compound & symmetry & theory & remark & energy of mixing ΔE$_{mix}$ (reference states: Ba$_{5}$SnS$_{6}$ and Pb$_{5}$SnS$_{6}$, both in space group C2/m) [meV atom⁻¹] \\
\hline
Ba2Pb3SnS6 & C2 & DFT-LDA & doubtful: it includes the strain energy of another functional's geometry & 4.647 \\
Ba3Pb2SnS6 & C2 & ωB97X & doubtful: it includes the strain energy of another functional's geometry & -21.91 \\
BaPb$_{4}$SnS$_{6}$ & C2/m, No. 12 & SCAN & doubtful: it includes the strain energy of another functional's geometry & 4.930 \\